Calculated properties

1. a-InGaZnO4 obtained at a quenching rate of 3 K ps⁻¹, In atom (bonded to 6 O at 2.11 to 2.51 Å), defect-free, quenched sample 5: HSE06 on r2SCAN geometries (remark: such values missed their lab check, which had only other elements; a learned potential made the glass) quadrupole coupling C_Q of ¹¹⁵In 280 MHz